DFT results

GaCsSe2 in I-4m2 was studied in r2SCAN+rVV10, where its ρ_calc equals 5.15 g/cc and its cohesive energy equals 3.39 eV per atom. Mn2CrSr2P3 in P3m1 was studied in r2SCAN meta-GGA, where its ρ_calc equals 4.03 g/cc, its cohesive energy equals 3.82 eV per atom and its N(E_F) equals 0.24 per eV per atom. H3O7UP in P2_1 was studied in r2SCAN+rVV10, where its ρ_calc equals 4.19 g/cc, its energy relative to competing phases equals -22 meV/atom and its cohesive energy equals 5.24 eV per atom. Within DFT (PBE), La2GeCl2 in P-3m1 is found to have a ρ_calc of 4.26 g/cc, an energy relative to competing phases of -13 meV/atom and a cohesive energy of 4.75 eV per atom. Within r2SCAN+U, Re3FeO12 in I4_132 is found to have a ρ_calc of 2.54 g/cc and an energy relative to competing phases of 35 meV/atom. Within r2SCAN+rVV10, CrAsS in P2_13 is found to have a ρ_calc of 5.07 g/cc, an energy relative to competing phases of 64 meV/atom and a cohesive energy of 3.92 eV per atom. TiMgSrO4 in P2/c was studied in r2SCAN meta-GGA, where its ρ_calc equals 4.05 g/cc and its cohesive energy equals 5.95 eV per atom. Rh6Si2B in P-62m was studied in r2SCAN meta-GGA, where its ρ_calc equals 10.15 g/cc, its energy relative to competing phases equals 104 meV/atom, its cohesive energy equals 5.85 eV per atom and its N(E_F) equals 0.82 per eV per atom. NaTeO2Cl in Cmcm was studied in r2SCAN+U, where its ρ_calc equals 4.29 g/cc and its energy relative to competing phases equals 11 meV/atom. Within r2SCAN meta-GGA, BiBaLi in P-6m2 is found to have a ρ_calc of 5.78 g/cc, an energy relative to competing phases of 55 meV/atom and a cohesive energy of 2.94 eV per atom. InVO4 in Cmcm was studied in DFT (PBE), where its ρ_calc equals 4.49 g/cc and its cohesive energy equals 5.42 eV per atom. When InVO4 (phase not stated) is measured, the density is 4.61 g/cm³ (crystalline phase). Within r2SCAN+U+rVV10, Pb2MnNbO6 in Cm is found to have a ρ_calc of 8.48 g/cc and an energy relative to competing phases of 24 meV/atom. Within r2SCAN meta-GGA, Cs4Rb2Np2O9 in R-3m is found to have a ρ_calc of 6.00 g/cc and a cohesive energy of 4.61 eV per atom. Within r2SCAN meta-GGA, AlZrSc2 in I4/mmm is found to have a ρ_calc of 4.03 g/cc, a cohesive energy of 4.56 eV per atom and a N(E_F) of 1.056 per eV per atom. Within r2SCAN+rVV10, BiCsS2 in P2_1/m is found to have a ρ_calc of 5.52 g/cc, an energy relative to competing phases of 36 meV/atom and a cohesive energy of 3.27 eV per atom. chalcopyrite InAuS2 was studied in r2SCAN+rVV10, where its ρ_calc equals 6.55 g/cc, its energy relative to competing phases equals 145 meV/atom and its cohesive energy equals 3.52 eV per atom.